At the DFT-HSE06 level, a near-interface V_As at the cation-terminated In₀.₅Ga₀.₅As(001)/Al₂O₃ interface (at 2.0 Å into In₀.₅Ga₀.₅As off interface 1, the cation-terminated In₀.₅Ga₀.₅As (001) upper face bordering Al₂O₃, with bonds to 2 Ga and 2 In) (remark: one site in one model; one charge is only metastable; includes a wider rearrangement of the stack; this method missed its lab check) shows a (+1/-1) charge transition level above the VBM of In₀.₅Ga₀.₅As of 0.63 eV, an energy from the +1/-1 defect transition level up to the In₀.₅Ga₀.₅As CBM of -0.11 eV, an ε(+1/-1) − E_VBM, a-Al₂O₃ of 3.00 eV, a conduction band minimum of amorphous Al₂O₃ minus the (+1/-1) charge transition level of 2.43 eV, a (0/-1) charge transition level above the VBM of In₀.₅Ga₀.₅As of 0.55 eV and an energy from the 0/-1 defect transition level up to the In₀.₅Ga₀.₅As CBM of -0.03 eV.